When a surface Si atom (bonded to 3 Co and 2 Si, and to N of the adsorbate; 0.1 Å above the adsorbate-free surface's top heavy atom; one of 3 alike) beside intact adsorbed Hf(NMe2)4 on clean CoSi₂(111) surface with Si–Co–Si trilayer termination (surface concentration Γ = 0.91 nm⁻²) is calculated with r2SCAN+rVV10, the shortest Si–Co bond length is 2.26 Å, the distance from Si to its farthest bonded Co neighbor is 2.29 Å, the Si-Si bond length (min) is 2.58 Å, the largest bonded Si–Si distance is 2.61 Å and the Si–N bond length to the adsorbate is 1.87 Å.